Computed values

Crystal & Symmetry & Method & Result & experiment \\
\hline
orthorhombic AuInSeTe & Pbam, No. 55 & GGA-PBEsol & atomic volume 28.5 Å3/atom & - \\
C3Sb & P-3m1 & r2SCAN+rVV10 & magnetization M 0.00 μB per atom & - \\
brucite-type iron dihydroxide & - & HSE & calculated lowest direct bandgap 3.06 eV & - \\
cubic IrSi$_{2}$ & Fm-3m, No. 225 & r²SCAN & bulk elastic modulus 201 GPa & - \\
tetragonal AlCsS$_{4}$Si & I-4, No. 82 & r²SCAN & ε$_{elec}$ from r2SCAN 3.39 & - \\
tetragonal BiGd$_{2}$ & I4/mmm, No. 139 & r²SCAN & bulk elastic modulus 56 GPa & - \\
V4MoC5 & P-6m2 & GGA-PBE & bulk elastic modulus 311 GPa & - \\
rubidium cerium chloride (Rb2CeCl6) & P-3m1, no. 164 & r2SCAN+rVV10 & mass density 3.26 g/cc; ΔE vs. competing phases -50 meV/atom; cohesive energy 3.91 eV per atom & - \\
rhombohedral Cu$_{3}$K$_{2}$NaP$_{2}$ & R3m, No. 160 & HSEsol & calculated bandgap 1.67 eV & - \\
tetragonal CuFSSr & P4/nmm, No. 129 & HSE & formation energy per atom -2.25 eV per atom & - \\
monoclinic Be$_{2}$Co$_{2}$Zr & C2/m, No. 12 & r²SCAN & maximum local magnetic moment 1.28 μ_B; saturation magnetic polarisation J$_{s}$ 0.00 T; Fermi-level spin polarization magnitude 0.0 % & - \\
monoclinic N$_{5}$Ti$_{4}$ & C2/m, No. 12 & the RPA on formation and cohesion (on PBEsol's orbitals) & RPA cohesive energy 6.12 eV per atom & - \\
NaLiIn2Sn2 & P-4m2 & r²SCAN & magnetization M 0.00 μB per atom & - \\
BiAlSe3 & Ama2 & r2SCAN+rVV10 & mass density 5.38 g/cc; ΔE vs. competing phases 32 meV/atom; cohesive energy 3.56 eV per atom & - \\
orthorhombic Ca$_{4}$H$_{5}$N & Immm, No. 71 & r²SCAN & magnetization M 0.00 μB per atom & - \\
hexagonal AuLaPb & P6$_{3}$mc, No. 186 & r²SCAN & mass density 11.00 g/cc; ΔE vs. competing phases 39 meV/atom; cohesive energy 4.23 eV per atom; N(E$_{F}$) 0.06 per eV per atom & - \\
Mn2HfMoO6 & R3 & r2SCAN+U & mass density 6.77 g/cc & - \\
cubic AcKO$_{6}$Tc$_{2}$ & Fm-3m, No. 225 & r2SCAN+rVV10 & formation energy per atom -2.38 eV per atom & - \\
tetragonal Br$_{5}$Cs$_{2}$Pd & I4/mmm, No. 139 & HSE06 with spin-orbit coupling & ΔE$_{g}$ (smallest vertical gap minus band gap, HSE06 with SOC) 0.03 eV; decrease in the HSE06 bandgap on including SOC 0.01 eV & - \\
hexagonal C$_{5}$Mo$_{2}$Sc$_{2}$V & P6$_{3}$/mmc, No. 194 & r²SCAN & atomic volume 10.7 Å3/atom & - \\
orthorhombic BeTaV & Imma, No. 74 & r²SCAN & formation energy per atom -0.07 eV per atom & - \\
cubic Fe$_{2}$RhV & F-43m, No. 216 & r²SCAN & formation energy per atom -0.14 eV per atom & - \\
monoclinic AsNaS$_{2}$ & P2$_{1}$/c, No. 14 & r²SCAN & mass density 2.84 g/cc; ΔE vs. competing phases -40 meV/atom; cohesive energy 3.18 eV per atom & density 2.86 g/cm³ (monoclinic, directly measured density) \\
orthorhombic CuFe$_{4}$S$_{4}$ & Pmm2, No. 25 & r2SCAN+rVV10 & magnetization M 0.00 μB per atom & - \\
rhombohedral copper monobromide & R3m, No. 160 & HSE & calculated bandgap 2.07 eV & CuBr (sphalerite, F-43m): band gap 2.96 eV (298 K) \\
tetragonal Br$_{4}$CrCs$_{2}$ & P4/mmm, No. 123 & r2SCAN+U+rVV10 & mass density 3.61 g/cc; ΔE vs. competing phases 55 meV/atom & - \\
monoclinic FFe$_{2}$O$_{4}$Si & C2/c, No. 15 & r2SCAN+U & maximal altermagnetic spin-splitting energy 0.72 eV; mean altermagnetic spin-splitting energy ⟨ΔE⟩ 0.260 eV; E(lowest non-altermagnetic order) − E(lowest altermagnetic order) 17.1 meV per magnetic atom & - \\
Pb2MoO5 & C2/m & r²SCAN & mass density 6.99 g/cc; ΔE vs. competing phases -4 meV/atom; cohesive energy 4.96 eV per atom & density 7.1 g/cm³ (single crystal) \\
monoclinic GdGeKSe$_{4}$ & P2$_{1}$, No. 4 & r2SCAN+rVV10 & mass density 4.91 g/cc; ΔE vs. competing phases -20 meV/atom; cohesive energy 4.17 eV per atom & - \\
cubic Ba$_{2}$NaNpO$_{6}$ & Fm-3m, No. 225 & DD-r2SCANH with spin-orbit coupling & calculated bandgap 3.81 eV & - \\
rhombohedral Cr$_{3}$Si$_{2}$V$_{3}$ & R32, No. 155 & r²SCAN & mass density 6.35 g/cc; ΔE vs. competing phases 5 meV/atom; cohesive energy 4.62 eV per atom; N(E$_{F}$) 0.43 per eV per atom & - \\
tetragonal AuNdPd$_{2}$ & P4/mmm, No. 123 & r²SCAN & mass density 12.18 g/cc; ΔE vs. competing phases 41 meV/atom; N(E$_{F}$) 0.22 per eV per atom & - \\